{"formula": "ordered ReOBr0.5Cl1.5", "sg": "No. 5", "xc": "rev-vdW-DF2", "calculated band gap [eV]": 0.00}
{"formula": "C4Br4S3", "sg": "P-1", "case": "at 3 GPa", "xc": "HSE06+D3", "calculated band gap [eV]": 2.34}